First-principles data

compound  space group  method  remark  energy of mixing from La2Y2N3F3 and Lu2Y2N3F3 in the Pm structure [meV/atom]
LaLuY2N3F3  Pm  PET-MAD-S 1.6 (machine-learned potential)  doubtful: the cell and its end members may not have kept one structure  8.010